DFT results

Within r²SCAN+rVV10, orthorhombic BiSbO₃ (Pnnm, no. 58) is found to have an isochoric specific heat at 298 K of 0.270 J/(g K).